Computed values

Task: estimate the transition-state theory on r2SCAN on r2SCAN+rVV10 geometries result for one HF molecule in Si₃₂C₁₆O₄₈H₃₂ model of organosilicate glass (SiCOH) in which one bridge in four is CH₂ (remark: not checked against measurements; the glass is a bond-switching model; uncertain by an order of magnitude or more; a real film may be far more permeable).
Answer: log10 of the permeability in mol/(m s Pa) (dilute gas, 200 °C, median over 5 cells) -14.9 and log10 of the permeability in mol/(m s Pa) (dilute gas, 400 °C, median over 5 cells) -14.9